Calculated properties

monoclinic BiGeTe<sub>3</sub> (No. 11) | r2SCAN+rVV10 | density of states at the Fermi level 0.32 per eV per atom